Simulation summary

* Ru2ZrGe (Fm-3m, #225): HSE06 hybrid DFT theoretical direct gap Eg^dir 0.71 eV, theoretical fundamental gap including spin–orbit effects 0.61 eV
* Rb2HgCd2Te4 (Ibam, #72): r2SCAN+rVV10 theoretical direct gap Eg^dir 1.63 eV
* trirutile Ta2VO6: r2SCAN+U theoretical direct gap Eg^dir 0.87 eV
* aluminium monotelluride (P-3m1, #164): r2SCAN+rVV10 theoretical direct gap Eg^dir 1.93 eV